O$_2$Te$_4$V$_3$ in C2/m, no. 12
functional: r2SCAN+rVV10
N(E$_F$) including spin-orbit coupling: 0.49 per eV per atom

Ba3GdInS6 in R-3c
functional: r2SCAN+rVV10
electric field gradient V$_{zz}$ at S: 4.74 ×10²¹ V/m²
quadrupole asymmetry parameter for sulfur: 0.17
S quadrupolar coupling constant C$_Q$ (absolute value): 7.95 MHz
highest S NQR frequency: 3.99 MHz